Calculated properties

According to G0W0@ωB97X-D3(BJ)//ωB97X-D3(BJ), gaseous LaCl3(PMe3) (name: trichloro(trimethylphosphine)lanthanum) (remark: not checked against measurements) has a binding energy of occupied level 13 (counted from the highest, with levels of like energy grouped) of 23.2 eV, a binding energy of occupied level 14 (counted from the highest, with levels of like energy grouped) of 24.9 eV, a binding energy of occupied level 15 (counted from the highest, with levels of like energy grouped) of 26.1 eV and a binding energy of occupied level 16 (counted from the highest, with levels of like energy grouped) of 26.5 eV.
At the G0W0@ωB97X-D3(BJ)//ωB97X-D3(BJ) level, gaseous Ti(OMe)4(OMe2) (name: (dimethyl ether)tetramethoxotitanium) (remark: not checked against measurements) shows a binding energy of occupied level 13 (counted from the highest, with levels of like energy grouped) of 15.3 eV, a binding energy of occupied level 14 (counted from the highest, with levels of like energy grouped) of 15.3 eV, a binding energy of occupied level 15 (counted from the highest, with levels of like energy grouped) of 16.5 eV, a binding energy of occupied level 16 (counted from the highest, with levels of like energy grouped) of 16.7 eV, a binding energy of occupied level 17 (counted from the highest, with levels of like energy grouped) of 21.4 eV and a binding energy of occupied level 18 (counted from the highest, with levels of like energy grouped) of 21.4 eV.
At the G0W0@ωB97X-D3(BJ)//ωB97X-D3(BJ) level, gaseous MoCl3(NEt2) (name: trichloro(diethylamido)molybdenum) (remark: not checked against measurements) shows a binding energy of occupied level 13 (counted from the highest, with levels of like energy grouped) of 13.1 eV, a binding energy of occupied level 14 (counted from the highest, with levels of like energy grouped) of 13.6 eV, a binding energy of occupied level 15 (counted from the highest, with levels of like energy grouped) of 14.0 eV, a binding energy of occupied level 16 (counted from the highest, with levels of like energy grouped) of 14.3 eV, a binding energy of occupied level 17 (counted from the highest, with levels of like energy grouped) of 14.8 eV and a binding energy of occupied level 18 (counted from the highest, with levels of like energy grouped) of 15.2 eV.
At the G0W0@ωB97X-D3(BJ)//ωB97X-D3(BJ) level, gaseous Hf(NH2)(NMe2)3 (name: amidotris(dimethylamido)hafnium) (remark: not checked against measurements) shows a binding energy of occupied level 13 (counted from the highest, with levels of like energy grouped) of 15.4 eV, a binding energy of occupied level 14 (counted from the highest, with levels of like energy grouped) of 15.8 eV, a binding energy of occupied level 15 (counted from the highest, with levels of like energy grouped) of 19.6 eV, a binding energy of occupied level 16 (counted from the highest, with levels of like energy grouped) of 22.6 eV, a binding energy of occupied level 17 (counted from the highest, with levels of like energy grouped) of 25.0 eV and a binding energy of occupied level 18 (counted from the highest, with levels of like energy grouped) of 26.8 eV.
According to G0W0@ωB97X-D3(BJ)//ωB97X-D3(BJ), gaseous InMePh (name: methyl(phenyl)indium) (remark: not checked against measurements) has a binding energy of occupied level 13 (counted from the highest, with levels of like energy grouped) of 14.7 eV, a binding energy of occupied level 14 (counted from the highest, with levels of like energy grouped) of 15.3 eV, a binding energy of occupied level 15 (counted from the highest, with levels of like energy grouped) of 17.0 eV, a binding energy of occupied level 16 (counted from the highest, with levels of like energy grouped) of 19.1 eV, a binding energy of occupied level 17 (counted from the highest, with levels of like energy grouped) of 19.4 eV and a binding energy of occupied level 18 (counted from the highest, with levels of like energy grouped) of 21.5 eV.
According to G0W0@ωB97X-D3(BJ)//ωB97X-D3(BJ), gaseous Si(NHtBu)2 (name: bis(tert-butylamido)silicon) has a binding energy of occupied level 13 (counted from the highest, with levels of like energy grouped) of 14.8 eV, a binding energy of occupied level 14 (counted from the highest, with levels of like energy grouped) of 15.3 eV, a binding energy of occupied level 15 (counted from the highest, with levels of like energy grouped) of 16.1 eV, a binding energy of occupied level 16 (counted from the highest, with levels of like energy grouped) of 17.0 eV, a binding energy of occupied level 17 (counted from the highest, with levels of like energy grouped) of 18.1 eV and a binding energy of occupied level 18 (counted from the highest, with levels of like energy grouped) of 18.8 eV.
At the G0W0@ωB97X-D3(BJ)//ωB97X-D3(BJ) level, gaseous Fe(CO)4(NMe3) (name: tetracarbonyl(trimethylamine)iron) (remark: not checked against measurements) shows a binding energy of occupied level 13 (counted from the highest, with levels of like energy grouped) of 17.4 eV, a binding energy of occupied level 14 (counted from the highest, with levels of like energy grouped) of 18.3 eV, a binding energy of occupied level 15 (counted from the highest, with levels of like energy grouped) of 19.1 eV, a binding energy of occupied level 16 (counted from the highest, with levels of like energy grouped) of 20.8 eV, a binding energy of occupied level 17 (counted from the highest, with levels of like energy grouped) of 23.8 eV and a binding energy of occupied level 18 (counted from the highest, with levels of like energy grouped) of 29.7 eV.
According to G0W0@ωB97X-D3(BJ)//ωB97X-D3(BJ), gaseous Ru(CO)2(CNMe) (name: dicarbonyl(methyl isocyanide)ruthenium) (remark: not checked against measurements) has a binding energy of occupied level 13 (counted from the highest, with levels of like energy grouped) of 18.2 eV, a binding energy of occupied level 14 (counted from the highest, with levels of like energy grouped) of 19.1 eV, a binding energy of occupied level 15 (counted from the highest, with levels of like energy grouped) of 25.5 eV, a binding energy of occupied level 16 (counted from the highest, with levels of like energy grouped) of 30.4 eV, a binding energy of occupied level 17 (counted from the highest, with levels of like energy grouped) of 33.1 eV and a binding energy of occupied level 18 (counted from the highest, with levels of like energy grouped) of 33.9 eV.
According to G0W0@ωB97X-D3(BJ)//ωB97X-D3(BJ), gaseous V(NtBu)Cl3 (name: (tert-butylimido)trichlorovanadium) (remark: not checked against measurements) has a binding energy of occupied level 13 (counted from the highest, with levels of like energy grouped) of 16.4 eV, a binding energy of occupied level 14 (counted from the highest, with levels of like energy grouped) of 18.6 eV, a binding energy of occupied level 15 (counted from the highest, with levels of like energy grouped) of 23.1 eV, a binding energy of occupied level 16 (counted from the highest, with levels of like energy grouped) of 23.9 eV, a binding energy of occupied level 17 (counted from the highest, with levels of like energy grouped) of 24.5 eV and a binding energy of occupied level 18 (counted from the highest, with levels of like energy grouped) of 27.8 eV.
At the G0W0@ωB97X-D3(BJ)//ωB97X-D3(BJ) level, gaseous Mo(iPrCp) (name: (isopropylcyclopentadienyl)molybdenum) (remark: not checked against measurements) shows a binding energy of occupied level 13 (counted from the highest, with levels of like energy grouped) of 13.1 eV, a binding energy of occupied level 14 (counted from the highest, with levels of like energy grouped) of 13.2 eV, a binding energy of occupied level 15 (counted from the highest, with levels of like energy grouped) of 13.5 eV, a binding energy of occupied level 16 (counted from the highest, with levels of like energy grouped) of 14.2 eV, a binding energy of occupied level 17 (counted from the highest, with levels of like energy grouped) of 14.5 eV and a binding energy of occupied level 18 (counted from the highest, with levels of like energy grouped) of 15.3 eV.
According to G0W0@ωB97X-D3(BJ)//ωB97X-D3(BJ), gaseous FeCl2(CO)2 (name: dicarbonyldichloroiron) (remark: not checked against measurements) has a binding energy of occupied level 13 (counted from the highest, with levels of like energy grouped) of 13.9 eV, a binding energy of occupied level 14 (counted from the highest, with levels of like energy grouped) of 14.5 eV, a binding energy of occupied level 15 (counted from the highest, with levels of like energy grouped) of 16.1 eV, a binding energy of occupied level 16 (counted from the highest, with levels of like energy grouped) of 16.6 eV, a binding energy of occupied level 17 (counted from the highest, with levels of like energy grouped) of 17.0 eV and a binding energy of occupied level 18 (counted from the highest, with levels of like energy grouped) of 17.3 eV.
According to G0W0@ωB97X-D3(BJ)//ωB97X-D3(BJ), gaseous FeCp2 (name: bis(cyclopentadienyl)iron) (remark: not checked against measurements) has a binding energy of occupied level 13 (counted from the highest, with levels of like energy grouped) of 22.4 eV and a binding energy of occupied level 14 (counted from the highest, with levels of like energy grouped) of 26.9 eV.
According to G0W0@ωB97X-D3(BJ)//ωB97X-D3(BJ), gaseous PtBr2(CO)2 (name: dibromodicarbonylplatinum) (remark: not checked against measurements) has a binding energy of occupied level 13 (counted from the highest, with levels of like energy grouped) of 20.8 eV, a binding energy of occupied level 14 (counted from the highest, with levels of like energy grouped) of 23.5 eV and a binding energy of occupied level 15 (counted from the highest, with levels of like energy grouped) of 36.8 eV.
At the G0W0@ωB97X-D3(BJ)//ωB97X-D3(BJ) level, gaseous VI4 (name: vanadium tetraiodide) (remark: not checked against measurements) shows a binding energy of occupied level 13 (counted from the highest, with levels of like energy grouped) of 21.5 eV.
According to G0W0@ωB97X-D3(BJ)//ωB97X-D3(BJ), gaseous YCl3(PMe3) (name: trichloro(trimethylphosphine)yttrium) (remark: not checked against measurements) has a binding energy of occupied level 13 (counted from the highest, with levels of like energy grouped) of 23.5 eV, a binding energy of occupied level 14 (counted from the highest, with levels of like energy grouped) of 23.5 eV, a binding energy of occupied level 15 (counted from the highest, with levels of like energy grouped) of 25.3 eV and a binding energy of occupied level 16 (counted from the highest, with levels of like energy grouped) of 32.7 eV.
At the G0W0@ωB97X-D3(BJ)//ωB97X-D3(BJ) level, gaseous W(iPr)F5 (name: pentafluoro(isopropyl)tungsten) (remark: not checked against measurements) shows a binding energy of occupied level 13 (counted from the highest, with levels of like energy grouped) of 17.3 eV, a binding energy of occupied level 14 (counted from the highest, with levels of like energy grouped) of 17.5 eV, a binding energy of occupied level 15 (counted from the highest, with levels of like energy grouped) of 17.9 eV, a binding energy of occupied level 16 (counted from the highest, with levels of like energy grouped) of 18.3 eV, a binding energy of occupied level 17 (counted from the highest, with levels of like energy grouped) of 20.1 eV and a binding energy of occupied level 18 (counted from the highest, with levels of like energy grouped) of 23.1 eV.
According to G0W0@ωB97X-D3(BJ)//ωB97X-D3(BJ), gaseous BF3(PMe3) (name: trifluoro(trimethylphosphine)boron) has a binding energy of occupied level 13 (counted from the highest, with levels of like energy grouped) of 19.6 eV.
At the G0W0@ωB97X-D3(BJ)//ωB97X-D3(BJ) level, gaseous CuCp(OH) (name: (cyclopentadienyl)(hydroxo)copper) (remark: not checked against measurements) shows a binding energy of occupied level 13 (counted from the highest, with levels of like energy grouped) of 12.6 eV, a binding energy of occupied level 14 (counted from the highest, with levels of like energy grouped) of 13.4 eV, a binding energy of occupied level 15 (counted from the highest, with levels of like energy grouped) of 13.5 eV, a binding energy of occupied level 16 (counted from the highest, with levels of like energy grouped) of 13.8 eV, a binding energy of occupied level 17 (counted from the highest, with levels of like energy grouped) of 14.1 eV and a binding energy of occupied level 18 (counted from the highest, with levels of like energy grouped) of 14.1 eV.